Formula & Case & Functional & Remark & Average Ti bond length [Å] & Effective number of neighbours coordinating titanium & Average P bond length [Å] & Effective number of neighbours coordinating phosphorus & Average Ga bond length [Å] & Effective number of neighbours coordinating gallium \\
\hline
α-PbO2-type TiO2 supercell of 16 formula units with 1 Ti replaced by Ga and another 1 by P & space group P1, fully optimized lattice, most stable atomic arrangement found & r2SCAN+rVV10 & not checked against measurements; the α-PbO2-type cell's phonons weren't tested & 1.939 & 5.6 & 1.718 & 5.7 & 1.938 & 5.1 \\